We ran r2SCAN meta-GGA on Sr₃Hf₂ZrAs₆ (C2/m) and found that its states at Fermi level with spin-orbit coupling is 0.11 per eV per atom.

We ran r2SCAN meta-GGA on platinum digermanide (P2₁/c) (remark: metallic, and in good metals electrons carry most of the heat) and found that its bulk over shear modulus is 3.44, its longitudinal sound speed is 4.08 km/s, its transverse sound speed is 1.87 km/s, its mean sound speed is 2.11 km/s, its Debye temperature is 238 K and its minimum lattice thermal conductivity is 0.63 W/(m K).

When Pb₂(BO₃)F (P6₃/m) is calculated with r2SCAN meta-GGA, the bulk modulus is 33 GPa.

When C₂₄H₂₀BrNO₃ (P1) is calculated with r2SCAN+rVV10 shifted to the HSE06 gap, the onset of direct absorption at 1 per μm is 5.15 eV, the calculated onset above band gap is 0.04 eV, the onset of direct absorption at 10 per μm is 5.23 eV, the direct absorption at 589 nm is 0.00 per μm and the efficiency of an ideal solar cell 0.5 μm thick by direct absorption is 0.0 %.

We ran r2SCAN shifted to the HSE06 gap on orthorhombic barium carbonate (Pnma) and found that its refractive index at 589 nm (along a) is 1.56, its refractive index at 589 nm (along b) is 1.71 and its refractive index at 589 nm (along c) is 1.71. As measured, it has a refractive index of 1.6 (witherite, powder, pigment, direction-averaged).

We ran r2SCAN + spin-orbit coupling on Na₂SiH₆ (Fm-3m) and found that its valence spin splitting is 0.00 meV, its valence spin splitting coefficient α is 0.00 eV Å, its conduction spin splitting is 0.00 meV and its conduction spin splitting coefficient α is 0.00 eV Å.

When Zr₅SbAs₂ (I4/mcm) is calculated with r2SCAN meta-GGA, the states at the Fermi level per eV per atom of its element (Zr 4d) is 0.62, the states at the Fermi level per eV per atom of its element (Sb 5s) is 0.007, the states at the Fermi level per eV per atom of its element (Sb 5p) is 0.051, the states at the Fermi level per eV per atom of its element (As 4s) is 0.007 and the states at the Fermi level per eV per atom of its element (As 4p) is 0.064.

We ran r2SCAN meta-GGA on RuAuAl₂ (P4/mmm) and found that its resistivity times mean free path along worst axis is 26.3 ×10⁻¹⁶ Ω m².

We ran r2SCAN meta-GGA on CePd2Ge2 (I4/mmm) and found that its magnetic moment is 0.00 μB/atom.

When Ti₃PoCl₇ (P3m1) is calculated with r2SCAN+U+rVV10, the effective density of valence states at 300 K is 1.1e+20 per cm³, the distance to the next valence band of its spin is 0.04 eV and the distance to the valence top of the other spin is 0.60 eV.

When Ca₂Pt₄Zn₃Ge (P-4m2) is calculated with r2SCAN meta-GGA, the states at the Fermi level is 0.34 per eV per atom.

We ran HSE06 hybrid DFT on In2NpCl6 (P42/mnm) and found that its calculated band gap is 1.81 eV.